Calculated properties

1. tetragonal Y$_2$ZrPd$_9$ [#123], Pt substitutional on Pd (site 4 of 4), substituted fraction x = 1/18: r²SCAN DOS near E$_F$ (about ±0.4 eV) 0.359 states/eV per atom